- pristine (-111) facet of m-ZrO2, C atom (bonded to 4 F) of intact adsorbed CF4, surface coverage 0.75 nm⁻²: PBEsol ΔSCF on r2SCAN+rVV10 geometries (remark: its lab check passed, but had no case like this; less sure, as electrons probably drifted into a level that the hole pulls down) C 1s core ionization energy (relative to the vacuum level of the surface with no adsorbate, calibrated using one experimental peak) 300.83 eV
- dehydrated amorphous SiO2 with strained, exposed Si sites and 1.4 free OH/nm², C atom (bonded to 2 H, O and C; one of 3 alike) of intact adsorbed (3-aminopropyl)triethoxysilane, surface coverage 0.69 nm⁻²: HSE06 ΔSCF on r2SCAN+rVV10 geometries (remark: its lab check passed, but had no case like this; one small patch, and a learned potential made the glass; the surface is metastable, as it has a lower form) C 1s core ionization energy (relative to the vacuum level of the surface with no adsorbate, calibrated using one experimental peak) 292.68 eV
- hydroxyl-terminated α-Al2O3(0001) at a bridging OH coverage of 15.3 nm⁻², C atom (in a molecule with no bond to the surface; bonded to H, C and 2 Co) of intact adsorbed dicobalt hexacarbonyl tert-butylacetylene, surface coverage 0.73 nm⁻²: HSE06 ΔSCF on r2SCAN+rVV10 geometries (remark: its lab check passed, but had no case like this) C 1s core ionization energy (relative to the vacuum level of the surface with no adsorbate, calibrated using one experimental peak) 288.94 eV
- fluorinated monoclinic HfO2(-111) surface (18.3 F/nm²), C atom (bonded to 3 H and C; C-C 1.51 Å; one of 3 alike) of intact adsorbed Si(OEt)4, surface coverage 0.76 nm⁻²: PBEsol ΔSCF on r2SCAN+rVV10 geometries (remark: its lab check passed, but had no case like this; the surface is metastable, as it has a lower form; a bond of the surface opens) C 1s core ionization energy (relative to the vacuum level of the surface with no adsorbate, calibrated using one experimental peak) 291.88 eV
- bare (0001)-oriented slab of hexagonal La2O3, C atom (bonded to 3 H and C; one of 2 alike) of intact adsorbed iPrOH, surface coverage 0.83 nm⁻²: HSE06 ΔSCF on r2SCAN+rVV10 geometries (remark: its lab check passed, but had no case like this; a little less sure, as it converged slowly) C 1s core ionization energy (relative to the vacuum level of the surface with no adsorbate, calibrated using one experimental peak) 289.62 eV
- F/Si(100)-(2×1) (1 ML, one F per dimer atom), C atom (in CF2; bonded to 2 F, and to 2 Si of the surface) of reacted CF2 (inserted into a surface Si-Si bond), surface coverage 0.85 nm⁻²: r2SCAN ΔSCF on r2SCAN+rVV10 geometries (remark: other products may be lower) C 1s core ionization energy (relative to the vacuum level of the surface with no adsorbate, calibrated using one experimental peak) 293.61 eV
- amorphous Ta2O5 with 4.7 OH per nm², C atom (in C8H19N2Ta; bonded to N and 3 C) of the adsorbed product of the step O-H* + O-Ta(NtBu)(NEt2)2* → (O)2Ta(NtBu)(NEt2)* + HNEt2 (earlier: Ta(NtBu)(NEt2)3 binds at O-H and loses NEt2 as HNEt2), coverage 0.79 per nm²: HSE06 ΔSCF on r2SCAN+rVV10 geometries (remark: its lab check passed, but had no case like this; one small patch, and a learned potential made the glass; the surface is metastable, as it has a lower form; the product may have lower forms) C 1s core ionization energy (relative to the vacuum level of the surface with no adsorbate, calibrated using one experimental peak) 290.21 eV
- bare Cu(111) slab, C atom (bonded to 2 H and 2 C) of intact adsorbed (3-aminopropyl)triethoxysilane, surface coverage 0.67 nm⁻²: PBEsol ΔSCF on r2SCAN+rVV10 geometries (remark: its lab check passed, but had no case like this) C 1s BE (vs. EF, one-point calibration to experiment) 284.86 eV